DFT results

crystal; case; functional; remark; result
GaAlAs2 (P-4m2) with O on 3.12% of the As sites (6.8×10²⁰ cm⁻³); ordered alloy, periodic array of neutral dopants, at the undoped r2SCAN lattice, site symmetry m, no spin-orbit coupling; r2SCAN; "not checked against measurements; another form is close in energy, and other methods may prefer it"; "energy of the conduction valley at Γ relative to the band edge (undoped host) 0.074 eV; energy of the conduction valley at 0.94 of the way from Γ to M relative to the band edge (undoped host) 0.304 eV"
GaAlAs2 (P-4m2) with Be on 12.5% of the Al sites (1.4×10²¹ cm⁻³); ordered alloy, periodic array of neutral dopants, at the undoped r2SCAN lattice, no spin-orbit coupling; r2SCAN; not checked against measurements; "energy of the conduction valley at Γ relative to the band edge (undoped host) 0.074 eV; change on doping in the energy of the conduction valley at Γ relative to the band edge 0.014 eV; energy of the conduction valley at 0.94 of the way from Γ to M relative to the band edge (undoped host) 0.303 eV; change on doping in the energy of the conduction valley at 0.94 of the way from Γ to M relative to the band edge 0.026 eV"
carbon-doped GaAlAs2 (P-4m2) containing 3.4×10²⁰ cm⁻³ of substitutional C_Ga (3.12% of that sublattice); neutral dopants arranged periodically in an ordered alloy, fixed undoped r2SCAN cell, without spin-orbit interaction; TASK on r²SCAN geometries; not checked against measurements; "energy of the conduction valley at Γ relative to the band edge (undoped host) 0.161 eV; energy of the conduction valley at 0.94 of the way from Γ to M relative to the band edge (undoped host) 0.354 eV"